Calculated properties

Q: What does HSE06 hybrid DFT give for Pa3AgN4S2 (P-3m1, No. 164)?
A: The theoretical band-gap energy is 2.5 eV.

Q: What does r2SCAN meta-GGA give for Zn2Si5O12 (P21)?
A: The ρ is 2.99 g cm⁻³, the decomposition energy (negative if stable) is 29 meV/atom and the cohesive energy per atom is 5.89 eV atom⁻¹.

Q: What does r2SCAN meta-GGA give for ordered Na0.5Li0.5N (Pnma, No. 62)?
A: The magnetization M is 0.0 μ_B/atom.

Q: What does r2SCAN with the gap of HSE06, with independent particles give for Fe2GeS4 (Pnma, No. 62)?
A: The k (film, λ = 193 nm) is 1.37 and the film refractive index at 193 nm is 2.66.